DFT results

barium titanate (11-20) [R3m]/Cu2SiSe3 (010) [Cc] by r²SCAN+rVV10 -> work of separation W_sep 1.46 J/m2, closest atomic contact across the interface 1.65 Å, interfacial dipole energy -1.11 eV
palladium (111)/pentatitanium trisilicide (10−10) by r²SCAN+rVV10 (remark: this method failed its lab check) -> work of separation W_sep 4.83 J/m2, min(W_sep, 2γ_metal) 3.78 J/m2, Young's contact angle 0 deg
Ru5Si3 (010) [Pbam]/YGe (010) [Cmcm] by r²SCAN+rVV10 -> work of separation W_sep 3.20 J/m2, closest atomic contact across the interface 2.53 Å, contact potential difference Φ(Ru5Si3) − Φ(YGe) 1.98 eV
barium tungstate (001) [I41/a]/zinc diarsenide (100) [P21/c] by r²SCAN+rVV10 -> work of separation W_sep 0.53 J/m2, closest atomic contact across the interface 2.11 Å, interfacial dipole energy -1.20 eV
strontium disulfide (001) [I4/mcm]/Rb2PtC2 (10-10) [P-3m1] by r²SCAN+rVV10 -> work of separation W_sep 0.16 J/m2, closest atomic contact across the interface 3.23 Å, interfacial dipole energy 2.03 eV
TbNiSb (110) [F-43m]/yttrium fluoride (010) [Pnma] by r²SCAN+rVV10 -> work of separation W_sep 0.91 J/m2, closest atomic contact across the interface 2.30 Å, interfacial dipole energy 0.66 eV
Pmmn CuTe(001) on I-42d ZnGeAs2(110) by r²SCAN+rVV10 (remark: this method failed a lab check: work of separation) -> work of separation W_sep 0.28 J/m2
Au(001) on CoSi2(111) (fluorite structure) by r²SCAN+rVV10 -> work of separation W_sep 2.73 J/m2, min(W_sep, 2γ_metal) 2.73 J/m2, Young's contact angle 16 deg, interlayer distance at the interface 1.91 Å
P63/mmc Cr2AlC(0001) on R-3c ZnCO3(10-14) by r²SCAN+rVV10 (remark: this method failed a lab check: work of separation) -> work of separation W_sep 1.52 J/m2
C2/m NbSb2(20-1) on C2/c Ta2O5(100) by r²SCAN+rVV10 (remark: this method failed a lab check: work of separation) -> work of separation W_sep 0.51 J/m2
silicon (110) [Fd-3m]/scandium(III) selenide (001) [Fddd] by r²SCAN+rVV10 -> work of separation W_sep 1.40 J/m2, closest atomic contact across the interface 2.38 Å, interfacial dipole energy 0.78 eV
Fm-3m K2S(110) on Pm-3m LaAlO3(110) by r²SCAN+rVV10 -> work of separation W_sep 0.86 J/m2, closest atomic contact across the interface 2.70 Å, interfacial dipole energy -1.44 eV
Cu2HgSiTe4 (103) [I-42m]/indium monosulfide (101) [Pnnm] by r²SCAN+rVV10 -> work of separation W_sep 0.46 J/m2, closest atomic contact across the interface 2.20 Å, interfacial dipole energy -0.02 eV
cobalt (0001)/zinc blende-type silicon carbide (110) by r²SCAN+rVV10 (remark: this method failed its lab check) -> work of separation W_sep 3.57 J/m2, min(W_sep, 2γ_metal) 3.57 J/m2, Young's contact angle 66 deg [measured: Co on SiC: work of adhesion = 1.858 J/m² (ceramic, 1803 K, liquid metal with 42.1 at% Si, reaction-bonded SiC, sessile drop contact angle)]
rhodium (001)/Ca-terminated calcium stannate (010) by r²SCAN+rVV10 (remark: this method failed a lab check: a work of adhesion's change between two substrates) -> work of separation W_sep 1.29 J/m2, min(W_sep, 2γ_metal) 1.29 J/m2, Young's contact angle 126 deg
copper indium sulfide (110) [I-42d]/copper(I) bromide (110) [F-43m] by r²SCAN+rVV10 -> ideal work of separation 0.80 J/m2, minimum atom–atom separation across the interface 2.18 Å, dipole at the interface -0.10 eV